Computed values

HSE06 gives N at an interstitial site (N_i) in corundum-type gallia a shortest N–O separation, defect charge +5 of 1.24 Å, a shortest N–O separation, defect charge +3 of 1.40 Å, a shortest N–O separation, defect charge 0 of 1.30 Å and a shortest N–O separation, defect charge -1 of 1.40 Å.
HSE06 gives N at an interstitial site (N_i) in rock-salt magnesium monoxide a shortest N–O separation, defect charge +3 of 1.40 Å, a shortest N–O separation, defect charge +1 of 1.22 Å, a shortest N–O separation, defect charge 0 of 1.32 Å and a shortest N–O separation, defect charge -1 of 1.44 Å.
r2SCAN gives N at an interstitial site (N_i) in monoclinic hafnium zirconate (space group P21) (ordered alloy) a shortest N–O separation, defect charge -1 of 1.45 Å and a shortest N–Zr separation, defect charge -3 of 2.06 Å.
DD-RSH-CAM predicts that a N-on-O substitution (NO) in cubic cerium(IV) oxide (remark: this charge state isn't settled) has a shortest N–O separation, defect charge +2 of 1.34 Å, a nitrogen displacement from the lattice site in the +2 charge state of 0.56 Å, a shortest N–Ce separation, defect charge -1 of 2.30 Å and a nitrogen displacement from the lattice site in the -1 charge state of 0.00 Å.
DD-RSH-CAM gives N at an interstitial site (N_i) in anatase (titanium(IV) oxide) (remark: this charge state isn't settled) a shortest N–O separation, defect charge +5 of 1.21 Å, a shortest N–O separation, defect charge +3 of 1.23 Å, a shortest N–O separation, defect charge +2 of 1.36 Å and a shortest N–O separation, defect charge -1 of 1.43 Å.
r2SCAN gives N at an interstitial site (N_i) in wurtzite zinc monoxide a shortest N–O separation, defect charge +1 of 1.27 Å and a shortest N–O separation, defect charge 0 of 1.37 Å.
HSE06 gives a N-on-O substitution (NO) in o-hafnium dioxide (space group Pca21) (site 4a, local environment Hf: 3, O: 1, mean bond length at the site 2.21 Å) a shortest N–O separation, defect charge +2 of 1.39 Å, a nitrogen displacement from the lattice site in the +2 charge state of 0.99 Å, a shortest N–O separation, defect charge +1 of 1.52 Å, a nitrogen displacement from the lattice site in the +1 charge state of 0.36 Å, a shortest N–Hf separation, defect charge 0 of 2.10 Å and a nitrogen displacement from the lattice site in the 0 charge state of 0.02 Å.
HSE06 gives a N-on-F substitution (NF) in rhombohedral yttrium oxide fluoride (space group R-3m) a shortest N–O separation, defect charge +4 of 1.24 Å, a nitrogen displacement from the lattice site in the +4 charge state of 0.39 Å, a shortest N–O separation, defect charge +3 of 1.35 Å, a nitrogen displacement from the lattice site in the +3 charge state of 0.25 Å, a shortest N–O separation, defect charge +2 of 1.25 Å and a nitrogen displacement from the lattice site in the +2 charge state of 1.33 Å.
HSE06 gives interstitial N in rutile SnO2 (space group P42/mnm) a shortest N–O separation, defect charge +3 of 1.25 Å, a shortest N–O separation, defect charge +2 of 1.33 Å, a shortest N–O separation, defect charge +1 of 1.20 Å and a shortest N–O separation, defect charge 0 of 1.32 Å.
HSE06 predicts that N on O's site in tetragonal BaTiO3 (space group P4mm) (on the 2c site with 2 Ti neighbours at a mean 1.99 Å) (remark: the perfect host is probably unstable at 0 K) has a shortest N–O separation, defect charge +5 of 1.22 Å, a nitrogen displacement from the lattice site in the +5 charge state of 1.06 Å, a shortest N–O separation, defect charge +4 of 1.29 Å, a nitrogen displacement from the lattice site in the +4 charge state of 1.64 Å, a shortest N–O separation, defect charge +3 of 1.41 Å and a nitrogen displacement from the lattice site in the +3 charge state of 1.46 Å.
HSE06 gives a N-on-O substitution (NO) in monoclinic zirconium oxide (space group P21/c) (substitutional on Wyckoff letter e (multiplicity 4), CN(Zr) = 3, CN(O) = 1, overall mean neighbour distance 2.21 Å) a shortest N–O separation, defect charge +5 of 1.25 Å, a nitrogen displacement from the lattice site in the +5 charge state of 1.19 Å, a shortest N–O separation, defect charge +4 of 1.32 Å, a nitrogen displacement from the lattice site in the +4 charge state of 1.06 Å, a shortest N–O separation, defect charge +3 of 1.43 Å and a nitrogen displacement from the lattice site in the +3 charge state of 0.90 Å.
r2SCAN gives a N-on-O substitution (NO) in magnesium aluminium oxide spinel a shortest N–O separation, defect charge +4 of 1.34 Å, a nitrogen displacement from the lattice site in the +4 charge state of 1.51 Å, a shortest N–O separation, defect charge +2 of 1.46 Å, a nitrogen displacement from the lattice site in the +2 charge state of 0.89 Å, a shortest N–Mg separation, defect charge +1 of 2.02 Å and a nitrogen displacement from the lattice site in the +1 charge state of 0.20 Å.
DD-RSH-CAM predicts that N at an interstitial site (N_i) in wurtzite beryllium monoxide (remark: this charge state isn't settled) has a shortest N–O separation, defect charge +3 of 1.06 Å, a shortest N–O separation, defect charge +2 of 1.11 Å, a shortest N–O separation, defect charge +1 of 1.21 Å, a shortest N–O separation, defect charge 0 of 1.31 Å, a shortest N–O separation, defect charge -1 of 1.38 Å and a shortest N–Be separation, defect charge -3 of 1.65 Å.
r2SCAN gives a N-on-O substitution (NO) in Y3Al5O12 garnet a shortest N–O separation, defect charge +5 of 1.24 Å, a nitrogen displacement from the lattice site in the +5 charge state of 1.48 Å, a shortest N–O separation, defect charge +4 of 1.33 Å, a nitrogen displacement from the lattice site in the +4 charge state of 1.40 Å, a shortest N–Al separation, defect charge +1 of 1.89 Å and a nitrogen displacement from the lattice site in the +1 charge state of 0.25 Å.